| crystal | symmetry | method | volume [Å³/atom] |
|---|---|---|---|
| RbCdBr3 | P63mc | DFT (LDA) | 31 |
| InPt2 | Fd-3m | DFT-PBE | 19 |